r2SCAN+U run on stillwellite (CeSiBO₅) (P3₁) finished: one-dimensional r.m.s. amplitude of vibration of cerium atoms at 298 K = 0.068 angstrom, one-dimensional r.m.s. amplitude of vibration of silicon atoms at 298 K = 0.061 angstrom, one-dimensional r.m.s. amplitude of vibration of boron atoms at 298 K = 0.067 angstrom, one-dimensional r.m.s. amplitude of vibration of oxygen atoms at 298 K = 0.083 angstrom
r²SCAN run on TlCuZrSe3 (Cmcm) finished: one-dimensional r.m.s. amplitude of vibration of thallium atoms at 298 K = 0.178 angstrom, one-dimensional r.m.s. amplitude of vibration of copper atoms at 298 K = 0.127 angstrom, one-dimensional r.m.s. amplitude of vibration of zirconium atoms at 298 K = 0.107 angstrom, one-dimensional r.m.s. amplitude of vibration of selenium atoms at 298 K = 0.099 angstrom
r²SCAN run on (H3O)2KAlF6 (Pa-3) finished: one-dimensional r.m.s. amplitude of vibration of potassium atoms at 298 K = 0.131 angstrom, one-dimensional r.m.s. amplitude of vibration of aluminum atoms at 298 K = 0.102 angstrom, one-dimensional r.m.s. amplitude of vibration of oxygen atoms at 298 K = 0.140 angstrom, one-dimensional r.m.s. amplitude of vibration of hydrogen atoms at 298 K = 0.169 angstrom, one-dimensional r.m.s. amplitude of vibration of fluorine atoms at 298 K = 0.138 angstrom
r²SCAN run on ordered Mg₀.₅Zn₀.₅Se₀.₅S₀.₅ (P3m1) finished: one-dimensional r.m.s. amplitude of vibration of magnesium atoms at 298 K = 0.116 angstrom, one-dimensional r.m.s. amplitude of vibration of zinc atoms at 298 K = 0.114 angstrom, one-dimensional r.m.s. amplitude of vibration of selenium atoms at 298 K = 0.107 angstrom, one-dimensional r.m.s. amplitude of vibration of sulfur atoms at 298 K = 0.099 angstrom
r²SCAN run on CaCu₂S₂ (P3̄m1) finished: one-dimensional r.m.s. amplitude of vibration of calcium atoms at 298 K = 0.089 angstrom, one-dimensional r.m.s. amplitude of vibration of copper atoms at 298 K = 0.127 angstrom, one-dimensional r.m.s. amplitude of vibration of sulfur atoms at 298 K = 0.086 angstrom
r2SCAN+U run on farringtonite-type Co3(PO4)2 (P21/c) finished: one-dimensional r.m.s. amplitude of vibration of cobalt atoms at 298 K = 0.085 angstrom, one-dimensional r.m.s. amplitude of vibration of phosphorus atoms at 298 K = 0.074 angstrom, one-dimensional r.m.s. amplitude of vibration of oxygen atoms at 298 K = 0.096 angstrom
r²SCAN run on CdSeO₄·H₂O (P2₁/c) finished: one-dimensional r.m.s. amplitude of vibration of cadmium atoms at 298 K = 0.115 angstrom, one-dimensional r.m.s. amplitude of vibration of hydrogen atoms at 298 K = 0.167 angstrom, one-dimensional r.m.s. amplitude of vibration of selenium atoms at 298 K = 0.099 angstrom, one-dimensional r.m.s. amplitude of vibration of oxygen atoms at 298 K = 0.128 angstrom
r2SCAN+rVV10 run on SrSn₂As₂ (R3̄m) finished: one-dimensional r.m.s. amplitude of vibration of strontium atoms at 298 K = 0.101 angstrom, one-dimensional r.m.s. amplitude of vibration of tin atoms at 298 K = 0.102 angstrom, one-dimensional r.m.s. amplitude of vibration of arsenic atoms at 298 K = 0.094 angstrom
r²SCAN run on SrMgNiH₄ (P2₁3) finished: one-dimensional r.m.s. amplitude of vibration of strontium atoms at 298 K = 0.109 angstrom, one-dimensional r.m.s. amplitude of vibration of magnesium atoms at 298 K = 0.095 angstrom, one-dimensional r.m.s. amplitude of vibration of nickel atoms at 298 K = 0.088 angstrom, one-dimensional r.m.s. amplitude of vibration of hydrogen atoms at 298 K = 0.170 angstrom
r²SCAN run on YAg₃S₃ (R3̄) finished: one-dimensional r.m.s. amplitude of vibration of silver atoms at 298 K = 0.208 angstrom, one-dimensional r.m.s. amplitude of vibration of yttrium atoms at 298 K = 0.113 angstrom, one-dimensional r.m.s. amplitude of vibration of sulfur atoms at 298 K = 0.123 angstrom
r²SCAN run on CsNi(CN)₂Br (I4/mmm) finished: one-dimensional r.m.s. amplitude of vibration of cesium atoms at 298 K = 0.241 angstrom, one-dimensional r.m.s. amplitude of vibration of nickel atoms at 298 K = 0.115 angstrom, one-dimensional r.m.s. amplitude of vibration of carbon atoms at 298 K = 0.125 angstrom, one-dimensional r.m.s. amplitude of vibration of nitrogen atoms at 298 K = 0.141 angstrom, one-dimensional r.m.s. amplitude of vibration of bromine atoms at 298 K = 0.150 angstrom
r2SCAN+rVV10 run on Cs2NaErCl6 (Fm-3m) finished: one-dimensional r.m.s. amplitude of vibration of cesium atoms at 298 K = 0.166 angstrom, one-dimensional r.m.s. amplitude of vibration of sodium atoms at 298 K = 0.127 angstrom, one-dimensional r.m.s. amplitude of vibration of erbium atoms at 298 K = 0.106 angstrom, one-dimensional r.m.s. amplitude of vibration of chlorine atoms at 298 K = 0.175 angstrom
r²SCAN run on YSn₂ (Cmcm) finished: one-dimensional r.m.s. amplitude of vibration of yttrium atoms at 298 K = 0.086 angstrom, one-dimensional r.m.s. amplitude of vibration of tin atoms at 298 K = 0.098 angstrom
r2SCAN+rVV10 run on YInSeS (P6̄m2) finished: one-dimensional r.m.s. amplitude of vibration of yttrium atoms at 298 K = 0.095 angstrom, one-dimensional r.m.s. amplitude of vibration of indium atoms at 298 K = 0.239 angstrom, one-dimensional r.m.s. amplitude of vibration of selenium atoms at 298 K = 0.098 angstrom, one-dimensional r.m.s. amplitude of vibration of sulfur atoms at 298 K = 0.102 angstrom
r²SCAN run on half-Heusler MnPtSn (F4̄3m) finished: one-dimensional r.m.s. amplitude of vibration of manganese atoms at 298 K = 0.091 angstrom, one-dimensional r.m.s. amplitude of vibration of platinum atoms at 298 K = 0.082 angstrom, one-dimensional r.m.s. amplitude of vibration of tin atoms at 298 K = 0.084 angstrom
r²SCAN run on Sm(HCO2)3 (R3m) finished: one-dimensional r.m.s. amplitude of vibration of samarium atoms at 298 K = 0.073 angstrom, one-dimensional r.m.s. amplitude of vibration of hydrogen atoms at 298 K = 0.203 angstrom, one-dimensional r.m.s. amplitude of vibration of carbon atoms at 298 K = 0.104 angstrom, one-dimensional r.m.s. amplitude of vibration of oxygen atoms at 298 K = 0.111 angstrom
r²SCAN run on CaY4Si3O13 (P63) finished: one-dimensional r.m.s. amplitude of vibration of calcium atoms at 298 K = 0.089 angstrom, one-dimensional r.m.s. amplitude of vibration of yttrium atoms at 298 K = 0.071 angstrom, one-dimensional r.m.s. amplitude of vibration of silicon atoms at 298 K = 0.064 angstrom, one-dimensional r.m.s. amplitude of vibration of oxygen atoms at 298 K = 0.093 angstrom
r²SCAN run on SrAc₂H₄S₂ (I4/mmm) finished: one-dimensional r.m.s. amplitude of vibration of strontium atoms at 298 K = 0.096 angstrom, one-dimensional r.m.s. amplitude of vibration of actinium atoms at 298 K = 0.077 angstrom, one-dimensional r.m.s. amplitude of vibration of hydrogen atoms at 298 K = 0.161 angstrom, one-dimensional r.m.s. amplitude of vibration of sulfur atoms at 298 K = 0.088 angstrom
r²SCAN run on Sr-åkermanite (strontium magnesium disilicate) (P4̄2₁m) finished: one-dimensional r.m.s. amplitude of vibration of strontium atoms at 298 K = 0.087 angstrom, one-dimensional r.m.s. amplitude of vibration of magnesium atoms at 298 K = 0.078 angstrom, one-dimensional r.m.s. amplitude of vibration of silicon atoms at 298 K = 0.070 angstrom, one-dimensional r.m.s. amplitude of vibration of oxygen atoms at 298 K = 0.094 angstrom
r2SCAN+rVV10 run on Ba₅AuI₅ (C2/m) finished: one-dimensional r.m.s. amplitude of vibration of barium atoms at 298 K = 0.151 angstrom, one-dimensional r.m.s. amplitude of vibration of gold atoms at 298 K = 0.149 angstrom, one-dimensional r.m.s. amplitude of vibration of iodine atoms at 298 K = 0.205 angstrom
r²SCAN run on HoTiSi (P4/nmm) finished: one-dimensional r.m.s. amplitude of vibration of holmium atoms at 298 K = 0.074 angstrom, one-dimensional r.m.s. amplitude of vibration of titanium atoms at 298 K = 0.074 angstrom, one-dimensional r.m.s. amplitude of vibration of silicon atoms at 298 K = 0.077 angstrom
r²SCAN run on SrAgF₄ (I4/mcm) finished: one-dimensional r.m.s. amplitude of vibration of silver atoms at 298 K = 0.098 angstrom, one-dimensional r.m.s. amplitude of vibration of strontium atoms at 298 K = 0.091 angstrom, one-dimensional r.m.s. amplitude of vibration of fluorine atoms at 298 K = 0.125 angstrom
r²SCAN run on olivine-type NaEuGeO₄ finished: one-dimensional r.m.s. amplitude of vibration of sodium atoms at 298 K = 0.110 angstrom, one-dimensional r.m.s. amplitude of vibration of europium atoms at 298 K = 0.075 angstrom, one-dimensional r.m.s. amplitude of vibration of germanium atoms at 298 K = 0.074 angstrom, one-dimensional r.m.s. amplitude of vibration of oxygen atoms at 298 K = 0.095 angstrom
r²SCAN run on BaMnRhO6 (P312) finished: one-dimensional r.m.s. amplitude of vibration of barium atoms at 298 K = 0.098 angstrom, one-dimensional r.m.s. amplitude of vibration of manganese atoms at 298 K = 0.075 angstrom, one-dimensional r.m.s. amplitude of vibration of rhodium atoms at 298 K = 0.071 angstrom, one-dimensional r.m.s. amplitude of vibration of oxygen atoms at 298 K = 0.099 angstrom
r2SCAN+U run on Mg₂VF₆ (P4₂/mnm) finished: one-dimensional r.m.s. amplitude of vibration of magnesium atoms at 298 K = 0.078 angstrom, one-dimensional r.m.s. amplitude of vibration of vanadium atoms at 298 K = 0.072 angstrom, one-dimensional r.m.s. amplitude of vibration of fluorine atoms at 298 K = 0.096 angstrom
r2SCAN+rVV10 run on SrCaAuSb (F-43m) finished: one-dimensional r.m.s. amplitude of vibration of strontium atoms at 298 K = 0.113 angstrom, one-dimensional r.m.s. amplitude of vibration of calcium atoms at 298 K = 0.119 angstrom, one-dimensional r.m.s. amplitude of vibration of gold atoms at 298 K = 0.183 angstrom, one-dimensional r.m.s. amplitude of vibration of antimony atoms at 298 K = 0.108 angstrom
r2SCAN+U run on InCrO₃ (Pnma) finished: one-dimensional r.m.s. amplitude of vibration of indium atoms at 298 K = 0.068 angstrom, one-dimensional r.m.s. amplitude of vibration of chromium atoms at 298 K = 0.054 angstrom, one-dimensional r.m.s. amplitude of vibration of oxygen atoms at 298 K = 0.076 angstrom
r2SCAN+rVV10 run on ordered AgIn₀.₅Al₀.₅Se₂ (I4̄) finished: one-dimensional r.m.s. amplitude of vibration of silver atoms at 298 K = 0.199 angstrom, one-dimensional r.m.s. amplitude of vibration of indium atoms at 298 K = 0.131 angstrom, one-dimensional r.m.s. amplitude of vibration of aluminum atoms at 298 K = 0.119 angstrom, one-dimensional r.m.s. amplitude of vibration of selenium atoms at 298 K = 0.138 angstrom
r2SCAN+rVV10 run on Tl₃VSe₄ (I4̄3m) finished: one-dimensional r.m.s. amplitude of vibration of thallium atoms at 298 K = 0.235 angstrom, one-dimensional r.m.s. amplitude of vibration of vanadium atoms at 298 K = 0.120 angstrom, one-dimensional r.m.s. amplitude of vibration of selenium atoms at 298 K = 0.163 angstrom
r²SCAN run on Mg₆Ge₂Si (Immm) finished: one-dimensional r.m.s. amplitude of vibration of magnesium atoms at 298 K = 0.099 angstrom, one-dimensional r.m.s. amplitude of vibration of germanium atoms at 298 K = 0.083 angstrom, one-dimensional r.m.s. amplitude of vibration of silicon atoms at 298 K = 0.084 angstrom
r2SCAN+rVV10 run on Ba₅PtSe₄ (I4/mmm) finished: one-dimensional r.m.s. amplitude of vibration of barium atoms at 298 K = 0.106 angstrom, one-dimensional r.m.s. amplitude of vibration of platinum atoms at 298 K = 0.131 angstrom, one-dimensional r.m.s. amplitude of vibration of selenium atoms at 298 K = 0.105 angstrom
r²SCAN run on Y₇ScO₁₂ (C2/c) finished: one-dimensional r.m.s. amplitude of vibration of yttrium atoms at 298 K = 0.062 angstrom, one-dimensional r.m.s. amplitude of vibration of scandium atoms at 298 K = 0.067 angstrom, one-dimensional r.m.s. amplitude of vibration of oxygen atoms at 298 K = 0.074 angstrom